{"formula": "one Hf atom on free-standing monolayer 1H-NbS2 with one S vacancy in the upper face", "case": "where it lands from below", "xc": "rev-vdW-DF2", "remark": "the same calculation in r2SCAN+rVV10 missed its lab check", "height above the mid-plane of the sheet [Å]": -2.48}
{"formula": "isolated Cr atom on defective free-standing ML 1H-TaS2 (one V_S, upper S sublayer)", "case": "as adsorbed, incident from above", "xc": "rev-vdW-DF2", "remark": "the same calculation in r2SCAN+rVV10 missed its lab check", "height above the mid-plane of the sheet [Å]": 1.99}
{"formula": "one Sb atom on free-standing monolayer 1H-WSe2 with one W vacancy", "case": "at its deepest site", "xc": "r²SCAN+rVV10", "height above the mid-plane of the sheet [Å]": 0.00, "QTAIM charge of Sb [e]": 1.06, "m_Hirshfeld(Sb) [μB]": 0.00, "total spin magnetic moment [μB]": 1, "minimum Sb–Se separation [Å]": 2.64, "minimum Sb–W separation [Å]": 3.16}
{"formula": "single Al atom on free-standing monolayer 1H-MoTe2 with one Te of the top layer substituted by O", "case": "at the transition state for crossing the sheet", "xc": "r²SCAN+rVV10", "height above the mid-plane of the sheet [Å]": -2.52, "QTAIM charge of Al [e]": 1.63, "m_Hirshfeld(Al) [μB]": 0.12, "total spin magnetic moment [μB]": 1, "minimum Al–Te separation [Å]": 2.51, "minimum Al–Mo separation [Å]": 2.74}
{"formula": "one Ta atom on a substrate-free 1T-HfSe2 single layer with an isolated Se vacancy in the upper atomic plane of Se", "case": "landing site for approach from below", "xc": "r²SCAN+rVV10", "remark": "this method missed its lab check", "height above the mid-plane of the sheet [Å]": -1.95}
{"formula": "one Ir atom on free-standing monolayer 1T-SnS2 with one S vacancy in the upper face", "case": "at the transition state for passing through", "xc": "r²SCAN+rVV10", "height above the mid-plane of the sheet [Å]": 0.52, "QTAIM charge of Ir [e]": -0.25, "m_Hirshfeld(Ir) [μB]": 0.15, "total spin magnetic moment [μB]": 1, "minimum Ir–S separation [Å]": 2.28, "minimum Ir–Sn separation [Å]": 2.54}
{"formula": "one Mo atom on free-standing monolayer 1H-MoS2 with two neighbouring S vacancies in the upper face", "case": "where it lands from above", "xc": "r²SCAN+rVV10", "remark": "this method missed its lab check", "height above the mid-plane of the sheet [Å]": 1.87}
{"formula": "isolated Au atom on defective free-standing ML 1H-WSe2 (one V_Se, upper Se sublayer)", "case": "as adsorbed, incident from above", "xc": "r²SCAN+rVV10", "remark": "this method missed its lab check", "height above the mid-plane of the sheet [Å]": 1.87}